1. (111)-oriented silicon with hydrogen surface termination outside the reaction site, band of the bend of SiH bonded to three Si (6 modes per cell) at the reacting site after the step SiH2Cl2(g) → SiHCl2* + H* (at two neighbouring top atoms (bare Si and bare Si)), cell area 1.2 nm²: DFT (PBEsol) (remark: not checked against measurements; the product may have lower forms) IIR per cell (E ⊥ surface) 0.1 km/mol